DFT results

free-standing (110) slab of polar orthorhombic (Pca21) HfO2 with 8 cation layers, polar axis c, with 3 HF taken up on each face per 36 Å² cell by LDA on r²SCAN+rVV10 geometries (remark: not checked against measurements) -> surface energy σ (mean of both faces, relative to the crystal and free HF at 0 K) -1.21 J/m², E_form from bulk monoclinic P21/c and free molecular HF at 0 K -295.2 meV per cation, parent-crystal ΔE vs. bulk monoclinic (P21/c) 48.6 meV per cation, ΔE_ads per HF vs. the bare slab (exothermic if negative) -2.339 eV
bare W(110) surface, dicarbonyl(cyclopentadienyl)(ethyl)ruthenium adsorbed, 1.13 nm² cell by optB88-vdW//r²SCAN+rVV10 (remark: not checked against measurements) -> non-dissociative adsorption energy (negative if bound) -3.64 eV
SiO2(101) surface (α-cristobalite) bearing 4.9 OH/nm² as single silanols, reaction O-Zr(C5H5)(NMe2)2* + H → O-Zr(C5H5)(NMe2)* + HNMe2 (ligand's removal by a hydrogen atom; following O-H* + ZrCp(NMe2)3 → O-Zr(C5H5)(NMe2)2* + HNMe2; the grafted Zr is bonded to one O of the surface), 1.63 nm² cell by r²SCAN+rVV10 (remark: the surface has already gained unpaired spins) -> difference in zero-point energy between the transition state and the adsorbed state -0.01 eV, zero-point energy correction to the adsorption energy before reaction 0.15 eV
InGaZnO4 in a low-density amorphous state at 4.75 g/cm³, Ga atom (bonded to 4 O at 1.80 to 1.92 Å), defect-free, quenched sample 7 by LAK on r²SCAN geometries (remark: such values missed their lab check; a learned potential made the glass) -> quadrupole interaction constant C_Q of the ⁷¹Ga nucleus 17.2 MHz
reaction H2* → 2 H* on Ru(0001) precovered with 1.3 PhEt per nm², 1.59 nm² cell, PhEt: ethylbenzene by rev-vdW-DF2 -> length of the breaking H-H bond at the TS 1.14 angstrom, magnitude of the TS imaginary frequency with the slab atoms held fixed 699 cm^-1, net Bader charge of the adsorbate at the transition state -0.14 e, ZPE correction to the forward barrier -0.07 eV
SiH2(NMe2)2 adsorbed on amorphous Al2O3 with 7.2 OH per nm², coverage 0.90 per nm², intact by RPBE-D3//r²SCAN+rVV10 (remark: not checked against measurements; one small patch, and a learned potential made the glass; the surface is metastable, as it has a lower form) -> adsorbate binding energy Eb (more negative = stronger binding) -1.30 eV
the reaction N2H4* + Cl* → NH2NH* + HCl* on Mo/N-terminated β-Mo2N(001) by optB88-vdW//rev-vdW-DF2 (remark: not checked against measurements) -> reaction energy E_rxn, non-interacting separate adsorbates 1.33 eV
gaseous NiF(dmap), name: (1-dimethylamino-2-propoxo)fluoronickel by ωB97X-D3(BJ) -> Ni–F distance 1.782 angstrom, Ni–O distance 1.789 angstrom, Ni–N distance 2.062 angstrom, fluorine–nickel–nitrogen angle 104 °, fluorine–nickel–oxygen angle 168 °, nitrogen–nickel–oxygen angle 88 °
zinc-blende SiC, tellurium replacing carbon (TeC), charge +1, 1 unpaired electron, no free-carrier scattering by r²SCAN + T-matrix and Boltzmann transport (remark: this method missed its lab check on dopants that give free carriers; the defect's scattering is probably a little low; leaves out scattering by the defect's spin or reorientation; may not be converged in the phonon mesh; rough, as it's largely extrapolated to long waves) -> lattice thermal conductivity κL (300 K, 1e21 defects/cm³) 56.6 W/(m K)
the reaction N(CH3)2* → CH3NCH2* + H* on Si-terminated tetragonal WSi2(112) by optB88-vdW//rev-vdW-DF2 (remark: not checked against measurements; the surface itself rearranges) -> reaction energy E_rxn, non-interacting separate adsorbates 0.20 eV
amorphous mixed oxide of indium, gallium and zinc in the atomic proportions 5:1:3, O atom (bonded to 2 In and 2 Zn; 3.94 Å from the defect) at interstitial H (charge +1; as a hydroxyl; nearest metals Zn at 2.2 Å, Ga at 2.4 Å, In at 2.5 Å, In at 2.8 Å and In at 2.9 Å) by HSE06 on r²SCAN geometries (remark: such values missed their lab check; a learned potential made the glass) -> electric quadrupole coupling constant C_Q of the O-17 nucleus 3.26 MHz
gas-phase reaction Al(CH3CH(CH2)CH3)2(hfac) → Al(CH3CH(CH2)CH3)(CH3CHCH2)(hfac) + CH3, hfac: hexafluoroacetylacetonate by a collision-limit estimate on PBE0-D3(BJ) with Lindemann falloff (remark: not checked against measurements) -> log10 of an upper bound on the rate constant in s⁻¹ at 300 °C, in 100 Pa of N2 -4.3